| formula | symmetry | system | theory | result |
|---|---|---|---|---|
| Pb4SnS3Se2 | Imm2 | - | r²SCAN | longest distance from Se to its first shell of neighbours 3.085 Å |
| CdHg5Se2Te4 | Cm | pressurized to 1 GPa | r²SCAN | longest distance from Se to its first shell of neighbours 2.713 Å; change in volume -2.180 % |
| MoSSe | Cm | +2.25% isotropic strain within the (100) plane | r2SCAN+D3(BJ) | longest distance from Se to its first shell of neighbours 2.547 Å; strain normal to the (100) plane -1.270 % |
| Ag2Ga2SeSTe2 | C2 | +1% isotropic strain within the (001) plane | HSE | longest distance from Se to its first shell of neighbours 2.771 Å; strain normal to the (001) plane -1.075 % |
| Cu2ZnSiSSe3 | Cm | -0.8% isotropic strain within the (001) plane | HSE | longest distance from Se to its first shell of neighbours 2.490 Å; strain normal to the (001) plane 0.927 % |
| Hf2TiSe3S3 | P1 | pressurized to 3 GPa | r2SCAN+D3(BJ) | longest distance from Se to its first shell of neighbours 2.646 Å; change in volume -6.959 % |
| WMo2S2Se4 | Cm | +2.4% [010] uniaxial strain | r2SCAN+D3(BJ) | longest distance from Se to its first shell of neighbours 2.538 Å; mean transverse strain -0.559 % |
| FrAgCu2Se2 | C2/m | +2% isotropic strain within the (010) plane | r²SCAN | longest distance from Se to its first shell of neighbours 2.544 Å |
| Cu2InGaSe2S2 | Fmm2 | - | r²SCAN | longest distance from Se to its first shell of neighbours 2.590 Å |
| Mg2Zn2S3Se | Pm | -0.8% uniaxial strain along [010] | r²SCAN | longest distance from Se to its first shell of neighbours 2.555 Å; mean transverse strain 0.247 % |
| Cu2GeSSe2 | Cmc2_1 | - | r²SCAN | longest distance from Se to its first shell of neighbours 2.432 Å |
| Mo2WSe6 | Cm | pressurized to 1 GPa | HSE06+D3 | longest distance from Se to its first shell of neighbours 2.507 Å; change in volume -2.810 % |